Relaxed structures from a DFT study of interstitial O near the interface of amorphous Al2O3 on amorphous InGaZn4O7

They can include metastable forms and reference structures, such as a clean host or a free molecule. Learned potentials proposed many of the starting structures, and made any amorphous part.

A periodic cell (Al52Ga11In11O156Zn44, charge +1, net moment 1 μB), relaxed in r2SCAN:
274
Lattice="11 0 0 0 11 0 0 0 25.5228" pbc="T T T"
Al 3.633 1.356 0.038
Zn 3.584 4.398 0.046
Zn 0.559 1.329 0.173
O 5.534 3.904 0.171
O 8.564 7.751 0.175
Al 10.687 4.583 0.349
Zn 2.273 6.949 0.346
Zn 10.522 7.902 0.426
Zn 5.095 8.637 0.38
Ga 6.653 0.499 0.52
O 7.011 9.73 0.59
In 7.56 5.815 0.656
O 3.214 8.835 0.787
Zn 8.622 2.312 1.411
O 2.995 5.598 1.442
O 6.011 7.196 1.433
O 3.967 1.871 1.699
O 10.424 1.553 1.811
O 6.884 1.359 2.131
O 7.757 3.982 2.055
O 10.847 4.47 2.141
O 0.866 7.601 2.09
In 7.74 8.445 2.123
In 5.708 3.188 2.267
Zn 4.465 6.512 2.38
Zn 1.35 5.7 2.563
O 8.693 6.596 2.57
Zn 2.364 8.876 2.606
Zn 10.676 10.886 2.747
Ga 3.053 0.944 3.024
O 9.531 9.346 2.97
O 1.66 10.67 3.009
Zn 0.323 2.768 3.151
O 4.865 4.863 3.316
Zn 10.471 7.654 3.501
In 8.93 4.808 3.629
O 3.792 7.898 3.621
O 6.95 9.573 3.666
O 2.149 2.406 3.792
O 4.389 10.971 3.821
Zn 6.309 0.61 3.853
O 5.48 2.493 4.38
O 1.938 5.456 4.436
Zn 5.254 8.952 4.432
In 3.412 3.83 4.638
Ga 8.647 9.999 4.618
O 10.179 3.356 4.691
O 10.281 0.158 4.771
Zn 5.732 5.741 4.821
O 0.935 8.384 4.834
O 9.938 6.32 5.036
Zn 1.073 10.341 5.03
Zn 2.609 7.281 5.067
O 7.554 5.003 5.269
O 7.66 0.416 5.376
O 6.347 7.371 5.568
Zn 4.281 0.512 5.697
In 0.355 4.819 5.721
Zn 9.41 1.558 5.894
Ga 8.125 6.846 5.908
O 8.907 8.648 5.86
O 4.627 4.648 6.076
O 2.415 0.176 6.157
In 6.434 3.231 6.161
O 5.037 9.739 6.209
O 1.785 3.521 6.593
In 10.777 7.969 6.565
O 3.258 7.688 6.835
Zn 6.623 10.761 6.915
O 5.382 1.439 7.045
Zn 1.469 1.587 6.955
O 8.188 2.475 7.125
Zn 5.323 8.105 7.211
O 0.545 6.15 7.407
Zn 2.825 9.577 7.391
O 10.673 1.436 7.578
O 0.82 9.353 7.64
O 8.68 6.827 7.739
Zn 4.649 5.092 7.951
O 6.217 4.019 8.206
Zn 2.276 6.815 8.219
Ga 1.907 3.759 8.44
Zn 9.678 2.848 8.513
O 5.556 6.726 8.541
O 6.732 9.592 8.454
Zn 4.2 1.177 8.566
Zn 0.029 10.804 8.615
Zn 6.961 2.309 8.74
O 2.493 2.05 8.832
Zn 7.275 5.598 8.83
Zn 10.205 5.717 8.898
O 3.845 10.274 8.937
O 3.039 5.07 9.024
In 8.368 8.484 9.095
O 8.768 4.455 9.339
O 0.353 3.982 9.372
O 9.482 10.132 9.682
O 5.66 1.408 9.926
O 2.423 7.6 9.927
O 8.527 2.023 10.046
Zn 5.679 10.286 10.074
O 10.392 7.14 10.219
O 1.123 10.92 10.249
Zn 5.573 7.447 10.29
O 7.514 7.099 10.414
In 2.799 9.566 10.664
Ga 8.524 0.359 10.8
In 2.089 1.638 10.947
Zn 3.102 4.96 10.989
Ga 1.023 7.242 11.045
Ga 8.395 3.648 11.065
Zn 0.294 4.359 11.333
O 4.744 8.829 11.261
Ga 5.371 2.513 11.367
O 3.622 3.119 11.361
O 6.581 3.939 11.37
Zn 10.743 9.961 11.402
O 7.129 10.386 11.381
Zn 8.958 6.981 11.731
O 3.439 0.262 11.809
O 9.523 4.939 11.85
O 1.58 5.732 12.035
O 1.178 8.789 12.02
O 0.671 2.641 12.115
O 9.723 0.4 12.188
O 5.403 6.312 12.176
O 4.423 5.415 12.393
O 9.426 8.671 12.642
O 8.426 2.629 12.886
Zn 6.865 5.116 12.938
Zn 7.817 9.675 13.046
O 5.592 1.652 13.098
Ga 10.157 1.964 13.117
Zn 4.81 8.151 13.071
Al 4.091 0.555 13.387
O 8.149 6.307 13.683
Zn 0.038 8.605 13.694
Zn 9.808 5.334 13.794
O 3.081 7.554 13.854
Ga 7.11 2.305 14.14
Zn 1.545 2.717 14.131
Zn 4.329 3.287 14.102
Al 2.056 6.094 14.053
O 6.449 8.426 14.129
O 2.706 4.427 14.239
O 0.281 6.709 14.249
O 3.171 1.69 14.256
O 4.277 9.992 14.312
O 0.201 1.242 14.391
O 10.561 3.73 14.397
O 6.248 4.01 14.4
O 7.233 10.78 14.602
O 1.276 9.643 14.816
Al 7.634 7.373 15.021
Al 2.883 8.928 14.952
Al 5.842 9.848 15.289
Al 0.397 0.011 15.546
O 7.848 1.928 15.809
O 9.119 7.829 15.888
Al 8.181 0.223 16.017
O 4.36 5.679 16.006
O 1.869 6.049 16.004
O 9.742 10.427 15.956
Al 10.775 3.779 16.125
Al 5.93 4.796 16.083
Al 0.221 6.746 16.084
O 4.586 3.24 16.16
Al 2.974 4.428 16.162
O 6.802 6.42 16.21
O 1.505 3.261 16.274
O 5.348 0.181 16.57
O 10.155 5.432 16.605
O 3.233 8.452 16.592
O 6.461 8.951 16.701
O 7.427 4.203 17.017
Al 9.782 8.994 17.005
O 0.933 0.539 17.053
Al 4.85 1.802 17.135
O 0.388 8.232 17.084
O 9.869 2.888 17.274
Al 3.529 6.484 17.411
Al 1.631 2.002 17.549
Al 7.979 2.57 17.56
Al 8.611 5.385 17.577
O 7.767 0.053 17.753
Al 6.442 7.477 17.791
Al 1.978 8.683 17.845
O 3.08 4.729 17.943
O 3.301 1.546 17.959
Al 6.117 10.275 18.007
O 6.182 2.366 18.214
O 5.053 6.55 18.423
O 7.811 6.626 18.563
O 2.458 7.216 18.631
O 9.507 9.46 18.691
O 1.111 2.94 18.948
O 2.253 10.062 18.861
O 8.796 1.935 19.133
Al 10.221 3.091 19.133
O 9.207 4.604 19.126
O 5.969 8.83 19.067
O 5.123 0.165 19.344
Al 8.966 0.171 19.271
Al 3.359 0.369 19.283
Al 2.525 4.19 19.504
Al 5.763 3.112 19.741
O 3.961 3.109 20.118
O 6.476 4.708 20.065
O 1.147 5.308 20.071
Al 5.206 5.942 20.078
Al 10.024 8.524 20.084
Al 8.194 5.646 20.169
O 0.75 8.426 20.156
O 10.697 0.276 20.278
Al 2.038 6.973 20.338
Al 1.206 10.16 20.439
O 9.345 7.018 20.481
O 3.585 5.587 20.64
Al 5.046 8.656 20.575
O 7.774 10.809 20.572
O 2.467 0.442 20.815
Al 6.13 0.36 20.898
O 10.546 3.048 20.969
O 3.318 8.349 20.986
O 5.93 2.087 21.17
O 5.867 7.171 21.187
Al 0.581 4.387 21.435
Al 10.759 1.446 21.691
O 9.55 9.207 21.667
O 5.305 9.993 21.67
Al 4.275 2.638 21.862
O 8.382 5.564 22.038
O 2.195 3.777 22.054
O 1.84 6.648 22.147
Al 9.04 7.309 22.207
Al 8.42 10.49 22.246
O 0.97 10.078 22.379
O 9.247 1.137 22.539
Al 3.297 5.347 22.515
Al 2.366 0.329 22.605
O 3.98 1.157 22.793
O 4.723 4.096 22.821
Al 2.98 8.082 22.757
O 6.845 0.33 22.995
O 1.08 1.624 22.96
O 10.797 4.831 22.977
O 7.64 7.96 23.004
Al 5.984 7.232 23.083
O 4.22 6.842 23.166
Al 8.966 4.588 23.345
O 10.442 7.505 23.299
O 7.562 3.389 23.399
Al 10.627 9.324 23.388
Al 5.079 10.567 23.399
O 3.271 9.852 23.504
Al 7.904 1.671 23.555
Al 0.824 6.365 23.665
Al 1.657 3.278 23.783
O 8.973 9.958 23.917
Al 6.051 4.229 23.999
O 2.293 5.106 24.102
O 5.765 8.875 24.103
O 6.544 5.893 24.208
O 1.941 7.877 24.233
Al 7.709 8.894 24.564
O 3.036 2.748 24.762
Al 2.13 9.574 25.023
O 5.06 0.412 25.096
O 0.406 3.167 25.112
O 9.079 4.735 25.131
O 0.305 9.553 25.106
O 8.015 1.482 25.281
O 0.353 6.148 25.438
O 2.19 0.326 25.517

A periodic cell (Al52Ga11In11O156Zn44), relaxed in r2SCAN:
274
Lattice="11 0 0 0 11 0 0 0 25.5228" pbc="T T T"
Al 3.624 1.356 0.048
Zn 3.574 4.405 0.044
Zn 0.551 1.331 0.189
O 5.526 3.908 0.175
O 8.555 7.748 0.171
Al 10.68 4.582 0.348
Zn 2.246 6.968 0.377
Zn 10.511 7.904 0.43
Zn 5.084 8.633 0.38
Ga 6.646 0.499 0.52
O 7.005 9.73 0.587
In 7.553 5.809 0.66
O 3.206 8.843 0.795
Zn 8.618 2.303 1.428
O 2.988 5.6 1.443
O 6.003 7.191 1.43
O 3.957 1.866 1.709
O 10.42 1.546 1.823
O 6.876 1.359 2.132
O 7.751 3.977 2.063
O 10.844 4.467 2.138
O 0.867 7.597 2.083
In 7.738 8.442 2.12
In 5.695 3.187 2.279
Zn 4.459 6.509 2.387
Zn 1.347 5.693 2.575
O 8.688 6.591 2.563
Zn 2.357 8.883 2.631
Zn 10.706 10.882 2.782
Ga 3.045 0.937 3.047
O 9.53 9.349 2.952
O 1.663 10.665 3.03
Zn 0.323 2.767 3.155
O 4.857 4.864 3.329
Zn 10.468 7.658 3.507
In 8.928 4.807 3.637
O 3.789 7.894 3.626
O 6.942 9.562 3.661
O 2.148 2.415 3.791
O 4.398 10.964 3.815
Zn 6.306 0.603 3.851
O 5.473 2.493 4.386
O 1.938 5.45 4.44
Zn 5.253 8.939 4.453
Ga 8.64 9.997 4.605
O 10.18 3.348 4.692
In 3.407 3.825 4.665
O 10.272 0.146 4.78
Zn 5.716 5.743 4.84
O 0.917 8.351 4.826
O 9.94 6.29 5.033
Zn 2.601 7.279 5.075
Zn 1.021 10.298 5.171
O 7.545 5.005 5.268
O 7.657 0.415 5.364
O 6.332 7.369 5.59
Zn 4.3 0.523 5.691
In 0.359 4.806 5.732
O 8.906 8.623 5.809
Zn 9.418 1.558 5.898
Ga 8.11 6.842 5.915
O 2.442 0.21 6.137
O 4.628 4.643 6.095
In 6.438 3.227 6.172
O 5.039 9.743 6.215
O 1.813 3.543 6.606
In 10.75 7.932 6.575
O 3.261 7.7 6.831
Zn 6.629 10.771 6.916
O 5.394 1.443 7.044
Zn 1.501 1.6 6.972
O 8.196 2.47 7.123
Zn 5.351 8.135 7.266
O 0.561 6.146 7.412
O 0.783 9.474 7.44
Zn 2.84 9.59 7.382
O 10.691 1.461 7.563
O 8.713 6.849 7.729
Zn 4.669 5.091 7.976
O 6.237 4.016 8.209
Zn 2.319 6.78 8.207
O 6.744 9.566 8.424
Zn 9.698 2.855 8.518
Ga 1.94 3.764 8.467
Zn 4.223 1.168 8.58
O 5.562 6.725 8.568
Zn 0.036 10.816 8.601
O 2.504 2.039 8.811
Zn 6.988 2.312 8.756
Zn 7.285 5.6 8.86
Zn 10.217 5.713 8.915
O 3.845 10.273 8.922
O 3.067 5.072 9.069
In 8.371 8.483 9.138
O 8.782 4.452 9.338
O 0.372 3.985 9.371
O 9.505 10.138 9.663
O 5.698 1.367 9.915
O 2.367 7.66 9.863
O 8.558 2.023 10.046
Zn 5.702 10.231 10.073
O 10.385 7.161 10.203
O 1.138 10.899 10.222
O 7.536 7.074 10.416
Zn 5.56 7.319 10.388
In 2.834 9.558 10.679
Ga 8.556 0.36 10.804
In 2.091 1.614 10.944
Ga 1.025 7.247 11.023
Ga 8.411 3.647 11.085
Zn 3.218 4.941 11.058
O 4.766 8.829 11.238
Ga 5.391 2.488 11.347
O 3.633 3.047 11.298
O 6.592 3.916 11.334
Zn 0.334 4.36 11.339
O 7.189 10.329 11.345
Zn 10.763 9.954 11.403
Zn 8.965 6.966 11.749
O 3.423 0.244 11.835
O 9.557 4.936 11.844
O 1.586 5.752 12.017
O 1.187 8.781 12.021
O 0.685 2.636 12.113
O 9.761 0.403 12.183
O 5.385 6.337 12.179
O 4.307 5.386 12.559
O 9.443 8.662 12.648
O 8.438 2.614 12.868
Zn 6.768 5.176 12.88
Zn 7.809 9.645 13.047
O 5.643 1.626 13.061
Ga 10.172 1.973 13.122
Zn 4.814 8.036 13.06
Al 4.123 0.585 13.386
O 8.142 6.292 13.671
Zn 0.06 8.582 13.698
Zn 9.803 5.331 13.797
O 3.061 7.605 13.861
Zn 4.326 3.444 13.979
Al 2.103 6.109 13.976
Ga 7.11 2.328 14.121
Zn 1.562 2.703 14.134
O 6.447 8.43 14.135
O 3.241 1.784 14.209
O 2.63 4.43 14.27
O 0.316 6.687 14.27
O 4.274 10.04 14.333
O 0.22 1.245 14.395
O 10.526 3.713 14.397
O 6.267 4.024 14.378
O 7.242 10.768 14.599
O 1.268 9.655 14.823
Al 2.893 8.975 14.949
Al 7.625 7.363 15.002
Al 5.838 9.847 15.272
Al 0.39 0.015 15.554
O 7.843 1.931 15.799
O 9.079 7.852 15.888
Al 8.171 0.226 16.011
O 4.369 5.684 15.994
O 9.74 10.442 15.969
O 4.593 3.259 16.137
Al 10.765 3.775 16.118
Al 5.927 4.788 16.063
O 1.924 6.077 16.067
Al 0.28 6.727 16.099
Al 2.981 4.423 16.156
O 6.816 6.413 16.214
O 1.492 3.268 16.288
O 5.353 0.199 16.566
O 10.162 5.44 16.6
O 3.23 8.49 16.593
O 6.412 8.952 16.705
O 7.425 4.202 17.01
Al 9.774 8.992 16.996
O 0.935 0.545 17.059
Al 4.846 1.821 17.105
O 0.38 8.231 17.084
O 9.866 2.886 17.274
Al 3.496 6.486 17.38
Al 7.973 2.573 17.548
Al 1.625 2.012 17.553
Al 8.595 5.406 17.552
O 7.759 0.048 17.75
Al 6.425 7.481 17.78
Al 1.975 8.694 17.836
O 3.096 4.717 17.948
O 3.3 1.557 17.95
Al 6.1 10.276 17.994
O 6.173 2.368 18.207
O 5.029 6.569 18.414
O 7.794 6.631 18.565
O 2.45 7.227 18.63
O 9.506 9.463 18.689
O 2.241 10.068 18.865
O 1.105 2.94 18.96
O 8.787 1.936 19.129
Al 10.209 3.099 19.126
O 9.198 4.614 19.111
O 5.976 8.839 19.076
O 5.11 0.163 19.343
Al 8.954 0.171 19.26
Al 3.35 0.379 19.274
Al 2.522 4.192 19.503
Al 5.753 3.112 19.73
O 3.953 3.104 20.124
O 6.461 4.71 20.057
O 1.142 5.314 20.07
Al 5.194 5.948 20.059
Al 10.019 8.528 20.081
Al 8.184 5.651 20.154
O 0.744 8.429 20.167
O 10.692 0.279 20.281
Al 2.033 6.98 20.334
Al 1.2 10.165 20.439
O 9.34 7.021 20.477
O 3.579 5.586 20.639
Al 5.044 8.658 20.572
O 7.771 10.816 20.574
O 2.464 0.445 20.816
Al 6.121 0.357 20.881
O 10.528 3.056 20.968
O 3.317 8.351 20.99
O 5.929 2.084 21.163
O 5.858 7.168 21.184
Al 0.572 4.391 21.431
Al 10.751 1.453 21.687
O 9.542 9.209 21.666
O 5.307 9.994 21.672
Al 4.281 2.632 21.86
O 8.374 5.564 22.031
O 2.182 3.781 22.052
O 1.837 6.65 22.147
Al 9.035 7.309 22.201
Al 8.415 10.495 22.246
O 0.966 10.08 22.382
O 9.243 1.14 22.544
Al 3.289 5.345 22.511
Al 2.36 0.331 22.604
O 3.977 1.156 22.794
O 4.716 4.09 22.824
Al 2.978 8.079 22.759
O 6.843 0.33 23.008
O 1.075 1.628 22.954
O 10.788 4.835 22.975
O 7.634 7.958 23.002
Al 5.978 7.227 23.077
O 4.216 6.836 23.166
Al 8.958 4.591 23.342
O 10.439 7.505 23.294
O 7.554 3.389 23.401
Al 10.622 9.323 23.385
Al 5.076 10.569 23.399
O 3.268 9.852 23.505
Al 7.902 1.671 23.562
Al 0.823 6.365 23.667
Al 1.652 3.276 23.781
O 8.968 9.956 23.916
Al 6.043 4.227 24.002
O 2.285 5.102 24.099
O 5.758 8.871 24.103
O 6.541 5.89 24.205
O 1.941 7.873 24.238
Al 7.7 8.893 24.561
O 3.029 2.747 24.767
Al 2.125 9.574 25.024
O 5.052 0.415 25.098
O 0.398 3.165 25.111
O 9.071 4.734 25.129
O 0.3 9.548 25.104
O 8.012 1.484 25.288
O 0.342 6.148 25.435
O 2.18 0.328 25.511

A periodic cell (Al52Ga11In11O156Zn44, charge -1, net moment 1 μB), relaxed in r2SCAN:
274
Lattice="11 0 0 0 11 0 0 0 25.5228" pbc="T T T"
Al 3.614 1.34 0.041
Zn 3.552 4.382 0.054
Zn 0.54 1.318 0.186
O 5.504 3.884 0.177
O 8.552 7.741 0.164
Al 10.668 4.568 0.351
Zn 2.239 6.955 0.376
Zn 5.077 8.629 0.382
Ga 6.644 0.492 0.516
Zn 10.503 7.894 0.456
O 7.002 9.723 0.57
In 7.553 5.81 0.672
O 3.197 8.835 0.788
Zn 8.608 2.302 1.432
O 2.975 5.592 1.442
O 5.992 7.196 1.432
O 3.939 1.867 1.696
O 10.415 1.551 1.82
O 6.861 1.37 2.114
O 7.744 3.977 2.063
O 10.835 4.46 2.14
O 0.856 7.595 2.096
In 7.743 8.445 2.11
In 5.682 3.19 2.271
Zn 4.446 6.509 2.387
O 8.663 6.584 2.542
Zn 1.333 5.691 2.576
Zn 2.343 8.896 2.612
Zn 10.722 10.886 2.773
O 9.542 9.36 2.917
Ga 3.035 0.953 3.044
O 1.665 10.674 3.021
Zn 0.317 2.761 3.163
O 4.837 4.859 3.31
Zn 10.466 7.686 3.539
In 8.924 4.811 3.635
O 3.778 7.918 3.599
O 6.954 9.641 3.589
O 2.149 2.431 3.789
O 4.389 10.991 3.812
Zn 6.298 0.653 3.857
Zn 5.264 8.991 4.339
O 5.501 2.519 4.373
O 1.936 5.468 4.436
Ga 8.636 10.043 4.56
O 10.175 3.346 4.692
In 3.399 3.837 4.693
O 10.286 0.171 4.764
Zn 5.737 5.713 4.811
O 0.888 8.367 4.858
O 9.937 6.289 4.996
Zn 2.573 7.309 5.041
Zn 0.994 10.301 5.214
O 7.687 0.478 5.325
O 7.565 5.004 5.284
O 6.365 7.387 5.418
Zn 4.282 0.488 5.71
In 0.353 4.814 5.72
O 8.903 8.644 5.714
Zn 9.451 1.578 5.911
Ga 8.114 6.868 5.891
O 4.631 4.683 6.087
O 5.188 9.792 6.118
O 2.435 0.188 6.173
In 6.466 3.218 6.168
O 1.802 3.522 6.573
In 10.703 7.936 6.614
O 3.238 7.801 6.778
Zn 6.692 10.852 6.911
O 5.381 1.459 7.011
Zn 1.52 1.6 7.007
Zn 5.274 8.156 7.029
O 8.228 2.451 7.158
O 0.573 6.135 7.387
O 0.716 9.507 7.466
Zn 2.736 9.61 7.49
O 10.712 1.475 7.595
O 8.883 6.979 7.673
Zn 4.741 5.138 7.995
O 6.267 3.985 8.137
Zn 2.323 6.794 8.133
O 5.742 6.866 8.283
Ga 1.92 3.802 8.435
O 6.85 9.79 8.489
Zn 4.256 1.214 8.575
Zn 9.713 2.872 8.571
Zn 0.039 10.859 8.673
O 2.549 2.105 8.844
Zn 7.034 2.341 8.799
O 3.04 5.127 8.919
Zn 10.206 5.725 8.919
O 3.878 10.315 8.909
Zn 7.179 5.527 9.082
In 8.385 8.548 9.076
O 0.364 3.984 9.376
O 8.759 4.49 9.401
O 2.41 7.78 9.744
O 9.544 10.142 9.743
O 5.71 1.418 9.936
O 8.581 2.059 10.104
Zn 5.769 10.315 10.11
O 5.388 5.531 10.179
Zn 5.58 7.455 10.174
O 10.51 7.081 10.263
O 1.19 10.967 10.262
O 7.583 7.19 10.396
In 2.874 9.623 10.677
Ga 8.604 0.39 10.875
Zn 3.677 5.036 10.928
In 2.155 1.7 10.97
Ga 1.176 7.248 10.981
Ga 8.451 3.678 11.187
O 4.811 8.802 11.219
Ga 5.423 2.457 11.426
O 3.714 3.144 11.416
Zn 0.45 4.432 11.36
O 6.627 3.884 11.504
Zn 10.809 9.945 11.455
O 7.184 10.452 11.454
Zn 9.009 6.966 11.734
O 3.529 0.305 11.799
O 9.651 4.942 11.878
O 1.912 5.734 11.871
O 1.265 8.773 12.002
O 9.866 0.452 12.192
O 0.76 2.703 12.163
O 9.476 8.671 12.626
O 4.567 5.897 12.67
O 8.462 2.58 12.89
Zn 6.401 5.284 12.916
Zn 4.847 7.922 12.972
Zn 7.832 9.598 13.072
O 5.636 1.621 13.16
Ga 10.22 2.021 13.162
Al 4.124 0.534 13.416
Al 2.929 5.936 13.455
O 7.979 6.251 13.591
Zn 0.118 8.489 13.694
Zn 9.756 5.391 13.831
O 3.059 7.625 13.854
O 6.382 8.373 14.1
Ga 7.154 2.375 14.155
Zn 1.586 2.728 14.152
Zn 4.372 3.194 14.19
O 3.179 1.651 14.281
O 2.777 4.394 14.284
O 0.129 6.7 14.342
O 4.258 10.007 14.334
O 0.243 1.276 14.437
O 10.471 3.716 14.402
O 6.246 4.004 14.434
O 7.244 10.665 14.637
O 1.27 9.662 14.8
Al 7.55 7.31 14.977
Al 2.872 8.952 14.955
Al 5.801 9.796 15.265
Al 0.406 0.01 15.556
O 7.841 1.879 15.82
O 8.876 7.937 15.919
Al 8.168 0.169 16.021
O 4.358 5.672 16.02
O 9.762 10.446 15.993
Al 10.75 3.785 16.112
Al 5.905 4.756 16.11
Al 0.357 6.655 16.086
O 4.603 3.224 16.209
Al 2.942 4.456 16.193
O 6.802 6.359 16.232
O 1.488 3.268 16.276
O 1.922 5.994 16.331
O 5.341 0.181 16.566
O 10.132 5.442 16.608
O 3.185 8.478 16.6
O 6.241 8.88 16.712
O 7.411 4.164 17.038
Al 9.753 8.962 16.976
O 0.954 0.536 17.065
O 0.346 8.185 17.067
Al 4.85 1.775 17.159
O 9.869 2.883 17.273
Al 3.458 6.453 17.426
Al 1.628 2.01 17.545
Al 7.982 2.548 17.553
Al 8.582 5.384 17.555
Al 6.409 7.44 17.787
Al 1.934 8.659 17.835
O 7.733 10.948 17.75
O 3.29 1.535 17.979
O 3.179 4.643 18.014
Al 6.059 10.213 17.979
O 6.188 2.316 18.248
O 5.013 6.554 18.445
O 7.772 6.59 18.585
O 2.462 7.237 18.682
O 9.522 9.427 18.691
O 2.191 10.033 18.876
O 1.101 2.921 18.964
O 8.804 1.876 19.1
Al 10.209 3.069 19.118
O 9.179 4.572 19.124
O 6.011 8.81 19.113
Al 8.941 0.114 19.246
O 5.072 0.111 19.33
Al 3.309 0.335 19.275
Al 2.527 4.157 19.539
Al 5.743 3.082 19.75
O 6.446 4.677 20.08
O 1.138 5.294 20.079
Al 5.18 5.917 20.076
Al 10.009 8.488 20.081
O 3.95 3.06 20.168
Al 8.17 5.617 20.16
O 0.73 8.394 20.21
O 10.682 0.246 20.299
Al 2.02 6.961 20.359
O 9.337 6.979 20.484
Al 1.178 10.132 20.455
Al 5.045 8.624 20.583
O 7.763 10.796 20.576
O 3.573 5.552 20.671
Al 6.104 0.314 20.837
O 2.453 0.404 20.83
O 10.515 3.03 20.967
O 3.319 8.327 21.017
O 5.934 2.034 21.174
O 5.845 7.132 21.208
Al 0.547 4.374 21.431
Al 10.74 1.429 21.687
O 9.518 9.175 21.663
O 5.308 9.974 21.674
Al 4.3 2.59 21.884
O 8.351 5.543 22.041
O 2.152 3.769 22.06
O 1.829 6.628 22.164
Al 9.021 7.289 22.203
Al 8.406 10.476 22.245
O 0.951 10.056 22.404
O 9.232 1.123 22.544
Al 3.274 5.315 22.525
Al 2.348 0.303 22.615
O 3.968 1.124 22.813
O 4.707 4.056 22.842
Al 2.977 8.052 22.776
O 6.845 0.294 23.046
O 1.063 1.605 22.957
O 10.766 4.818 22.978
O 7.622 7.935 23.01
Al 5.967 7.2 23.091
O 4.205 6.802 23.194
O 10.425 7.483 23.297
O 7.541 3.366 23.409
Al 8.94 4.574 23.35
Al 10.612 9.296 23.396
Al 5.076 10.548 23.401
O 3.262 9.826 23.511
Al 7.895 1.648 23.567
Al 0.807 6.346 23.674
Al 1.633 3.256 23.779
O 8.969 9.936 23.914
Al 6.034 4.207 24.016
O 2.266 5.08 24.111
O 5.744 8.847 24.103
O 6.537 5.867 24.22
O 1.925 7.856 24.244
Al 7.692 8.883 24.556
O 3.012 2.729 24.762
Al 2.112 9.559 25.02
O 5.042 0.394 25.106
O 0.382 3.152 25.11
O 9.06 4.718 25.134
O 0.289 9.529 25.116
O 8.023 1.47 25.292
O 0.329 6.136 25.444
O 2.167 0.314 25.497
